Simulation summary

r²SCAN+rVV10 predicts that CH4 on fluorine-treated hexagonal La2O3(0001), F density 15.0 nm⁻² (coverage 0.83 per nm², intact) (remark: one of several forms of this termination; the surface is metastable, as it has a lower form) has a shortest C-La bond length between adsorbate and surface of 3.19 angstrom and a maximum change in C–H bond length upon adsorption of 0.004 angstrom.